amorphous InGaZnO4, O atom (bonded to 2 In and 1 Ga; 2.87 Å from the defect) at an O vacancy holding one H (charge -1; as H on metal; the missing O was bonded to 1 In and 3 Ga; nearest metals Ga at 2.0 Å, Ga at 2.2 Å, Ga at 2.5 Å, In at 2.5 Å and In at 2.9 Å) / HSE06 on r2SCAN geometries (remark: such values missed their lab check; a learned potential made the glass; metals trap two of the electrons, and in HSE06 such forms are almost never as stable as charge +1) / C_Q(¹⁷O): 5.88 MHz